Within DFT (PBEsol), HfZrTi$_{2}$O$_{8}$ in C222, #21 is found to have a lattice parameter a of 5.480 Å, a unit-cell parameter b of 10.08 Å, a unit-cell edge length c of 5.480 Å, a ρ of 5.412 g/cm3 and an average nearest-neighbour interatomic distance of 1.975 Å.
SnGe$_{3}$ in P$\bar{4}$m2, #115 was studied in DFT-LDA, where its bulk modulus K equals 63 GPa.
Ga$_{3}$AlP$_{3}$Sb in Amm2, #38 was studied in DFT-LDA (remark: without LO-TO splitting), where its highest phonon wavenumber at q = 0 (without LO–TO splitting) equals 450 1/cm.
A sheet of BiSbS3 (+0.8% biaxial strain in its plane) was studied in r2SCAN meta-GGA (remark: doubtful), where its E$_{vac}$ − E$_{CBM}$ equals 5.4 eV.
RuAg2Co3 in P3m1 was studied in MACE-MPA-0 (machine-learned potential), where its lowest q = 0 optical phonon frequency ν$_{opt}$ (minus sign if imaginary) equals 39.69 1/cm.
LuTaO$_{4}$ in P$\bar{4}$m2, #115 was studied in MACE-MPA-0 (machine-learned potential), where its lowest q = 0 optical phonon frequency ν$_{opt}$ (minus sign if imaginary) equals -123.3 1/cm.
Nb3TaCN3 in Pmm2 was studied in optB88-vdW, where its electronic DOS in a window of about ±0.2 eV centered on the Fermi energy equals 0.471 states/eV per atom.
BiI in Fm$\bar{3}$m, #225 was studied in r²SCAN+D3(BJ) (remark: doubtful: it includes the strain energy of another functional's geometry), where its ΔE (vs. C2/m phase) equals 664.5 meV/atom.
NaAgO2 in C2/m was studied in vdW-DF-C09 (remark: without LO-TO splitting), where its highest phonon wavenumber at q = 0 (without LO–TO splitting) equals 558 1/cm.
TiSiO$_{4}$ in P2$_{1}$/c, #14 (using the GeSiO$_{4}$ cell parameters) was studied in DFT (PBE), where its theoretical band gap E$_{g}$ equals 1.7 eV.
Sn3S2Se in C2/m (+2% uniaxial strain along [001]) was studied in rev-vdW-DF2 (remark: doubtful: the gap is so narrow that the bands may be inverted), where its harmonic mean of the directional hole effective masses equals 0.125 m₀.
Within DFT (PBE), HfWSe$_{5}$ in I4mm, #107 is found to have an E$_{f}$ of -0.2 eV/atom.
Within DFT (PBEsol), CoCdSi2As2 in R3m is found to have an average volume per atom of 17 Å3/atom.
Within DFT (PBEsol), CaMn2SbBi in P3m1 (+1.6% uniaxial strain along [11-20]) is found to have a net magnetization of 0.0 μB/atom.
Within PET-MAD-S 1.6 (machine-learned potential), ZnGeSe$_{2}$ in R$\bar{3}$m, #166 (remark: without LO-TO splitting) is found to have a highest phonon wavenumber at q = 0 (without LO–TO splitting) of 198 1/cm.
Within SevenNet-l3i5 (machine-learned potential), BaSrZrTiO$_{6}$ in I$\bar{4}$, #82 is found to have an E$_{f}$ of -3.2 eV/atom.
In$_{4}$Al$_{2}$N$_{4}$AsP in Cm, #8 (+1% strain applied along the [010] axis) was studied in r2SCAN meta-GGA, where its average volume per atom equals 17 Å3/atom.
cubic perovskite SrTiO$_{3}$ was studied in DFT (PBE), where its bulk modulus K equals 169 GPa. As measured, it has a bulk modulus of 172 GPa.
Within MS2, PtPd$_{2}$CoSi$_{4}$ in Pm, #6 (remark: doubtful: it includes the strain energy of another functional's geometry) is found to have an E$_{f}$ of -0.5 eV/atom.
olivine-type LiNiAsO$_{4}$ was studied in PBE+U, where its net magnetization equals 0.0 μB/atom.
CuCoNi in I4mm, #107 was studied in EAM (force field), where its elastic constant C$_{44}$ equals 104.3 GPa, its Poisson's ratio (Hill) equals 0.304, its v$_{L}$ (polycrystal) equals 5.316 km s⁻¹, its shear sound speed (polycrystalline) equals 2.820 km s⁻¹ and its Debye temperature (elastic) equals 418.6 K.
Within DFT (PBEsol), Ga$_{7}$N$_{2}$P$_{5}$ in R3m, #160 (ε$_{biax}$ = +1% in the (0001) plane) is found to have an E$_{strain}$ of 2.160 meV/atom and an average in-plane normal stress (+ tensile, − compressive) of 1.990 GPa.
Within DFT (PBE), TaAlCo4 in F-43m is found to have an electronic DOS in a window of about ±0.2 eV centered on the Fermi energy of 1.277 states/eV per atom, a spin polarisation of the electronic states near the Fermi level of -3.00 % and a max. atomic spin moment m$_{s}$ of 0.193 μ_B.
Within revTPSS, MnSbO$_{3}$ in R3m, #160 (ε$_{biax}$ = -3% in the (0001) plane) (remark: doubtful) is found to have an electronic DOS in a window of about ±0.2 eV centered on the Fermi energy of 0.129 states/eV per atom and a spin polarisation of the electronic states near the Fermi level of 99.83 %.